W3NbSe6Te2 [Pm, #6]; PBE+D3(BJ); volume 21.3 Å³/atom
SnNbSr2O6 [P4/m, #83]; GGA-PBE (remark: doubtful); density of states within about 0.2 eV of the Fermi level 0.104 states/eV per atom
rhombohedral barium titanate, +3% biaxial strain in (0001), no Poisson relaxation; PBE0; theoretical smallest direct gap 5.516 eV; vs lab value: unstrained BaTiO3 (P4mm): smallest direct gap 3.05 eV (298 K, optical absorption)
Fe4N (tetrairon nitride) [P-43m, #215]; LDA; net magnetic moment 1.32 μB/atom; vs lab value: Fe4N (Pm-3m): saturation moment per atom 1.8 μB